Computed values

We ran HISS on the N_2O≡Si• dangling bond with added Br, near the Si4O5N2/Si(001) interface (in the amorphous Si4O5N2, 1.9 Å away from interface 1) (remark: one site in one model; the site was built around H, so may be tight; a lower structure may be missing; not checked against measurements) and found that its reaction energy ΔE for passivation with a reservoir of Br2 molecules (Fermi level in the middle of the silicon band gap, negative when exothermic) is -1.96 eV and its energy of the passivation reaction consuming HBr and liberating 1/2 H2, for a Fermi level in the middle of the Si gap (negative values exothermic) is -1.40 eV.